{"compound": "ZnFeCrO4 spinel", "space_group": "Imma", "system": "V_O^{0}", "method": "r2SCAN+U", "vacancy-induced change in total magnetic moment [μ_B]": -2}
{"compound": "Al2GeSe", "space_group": "I-42d", "system": "V_Al^{0}", "method": "r2SCAN", "vacancy-induced change in total magnetic moment [μ_B]": 1}
{"compound": "wurtzite AlN", "space_group": "P63mc", "system": "neutral N vacancy", "method": "r2SCANh", "vacancy-induced change in total magnetic moment [μ_B]": 1}
{"compound": "La2Ag5Al5", "space_group": "Pmmm", "system": "V_Al^{0}", "method": "PBEsol", "vacancy-induced change in total magnetic moment [μ_B]": 0.00}